{"compound": "Sr2CuAl7", "space_group": "P-4m2", "method": "r2SCAN+rVV10", "heat of formation [eV per atom]": -0.25}
{"compound": "monoclinic Cd(C6H4N5)2·2H2O", "space_group": "P21/c", "method": "hybrid DFT (HSE06)", "computed minimum direct band gap [eV]": 4.37}
{"compound": "tetragonal CaRu2Ge2", "space_group": "I4/mmm", "method": "DFT (r2SCAN)", "total magnetic moment per atom [μ_B/atom]": 0.00}
{"compound": "monoclinic Fe2Zn5", "space_group": "C2/m", "method": "DFT (r2SCAN)", "calculated density [g/cm3]": 7.79, "decomposition energy ΔE_d (compound minus competing phases) [meV atom⁻¹]": 20, "cohesive energy of the solid [eV per atom]": 2.39, "DOS at the Fermi level [per eV per atom]": 0.28}